Calculated properties

Q: What does RPBE give for Ta-vacancy hopping along the (10-12) twin boundary in WC-type TaN (remark: not checked against measurements; the defect probably lies lower away from the boundary)?
A: The energy of the defect at the boundary minus that of the same defect in bulk TaN is -0.46 eV.